NiCoSi₂ (100) (space group Pmn2₁, #31), thickness t = 6.3 Å
functional: DFT (LDA)
electronic density of states near the Fermi level (within about 0.2 eV): 0.511 states/eV per atom

CsTiI3 (space group Pm-3m)
functional: DFT-PBEsol
magnetic moment: 0.40 μB per atom